{"formula": "free-standing Hf₀.₅Zr₀.₅O₂ slab (parent phase: monoclinic P21/c, orientation: (010), cation layers: 6)", "case": "Hf and Zr occupying alternate planes, +1.5% equibiaxial strain, adsorbate-free", "xc": "one-shot HSE06 on r2SCAN+rVV10 orbitals and geometries", "remark": "not checked against measurements", "E_surf (mean of both faces, relative to the equally strained crystal) [J/m2]": 1.45, "E_rel (ref. bulk m-phase, P21/c, at zero strain) [meV per cation]": 419.5, "excess energy of the equally strained parent bulk over the zero-strain bulk monoclinic polymorph (P21/c) [meV per cation]": 5.7}
{"formula": "unsupported 5-cation-layer HfO₂ (101) slab cleaved from the tetragonal P42/nmc phase", "case": "planes indexed in a 3.6 × 3.6 × 5.2 Å lattice, strained by -3% along both in-plane axes, bare surfaces", "xc": "PBEsol on r2SCAN+rVV10 geometries", "remark": "not checked against measurements", "E_surf (mean of both faces, relative to the equally strained crystal) [J/m2]": 1.18, "E_rel (ref. bulk m-phase, P21/c, at zero strain) [meV per cation]": 436.8, "excess energy of the equally strained parent bulk over the zero-strain bulk monoclinic polymorph (P21/c) [meV per cation]": 127.2, "absolute vacuum-level difference between the two surfaces [eV]": 0.00}
{"formula": "a free-standing (211) film of 4 cation layers cut from antipolar orthorhombic (Pbca) ZrO2", "case": "indexed on a 10.1 × 5.3 × 5.1 Å cell, bare", "xc": "PBEsol on r2SCAN+rVV10 geometries", "remark": "not checked against measurements", "E_surf (mean of both faces) [J/m2]": 1.19, "total energy relative to the bulk m-phase (P21/c) [meV per cation]": 464.8, "relative energy of the parent bulk polymorph, referenced to bulk monoclinic P21/c [meV per cation]": 41.0, "absolute vacuum-level difference between the two surfaces [eV]": 0.00}